According to AM05, orthorhombic BaO12Sn4Sr3 (Pmm2, no. 25) has an electron band mass of 0.33 mₑ.